DFT results

[scalar-relativistic LDA] free pair of neutral platinum and gold atoms, ΔE = E_pair − ΣE_atom, lowest electronic state identified (remark: not checked against measurements): interaction potential at an internuclear distance of 1 Å = 340.3 eV, interaction potential at an internuclear distance of 1.1 Å = 213.5 eV